crystal & case & functional & length of the new Si-Ge bond in the product [Å] & length of the new H-Ge bond in the product [Å] \\
\hline
clean Ge(001)-(2×1) & reaction SiH3CH3(g) → SiH2CH3* + H* (dissociative adsorption) at neighbouring atoms of two dimers in one row (bare Ge and bare Ge), slab model with a 2.56 nm² lateral cell & r²SCAN+rVV10 & 2.38 & 1.55 \\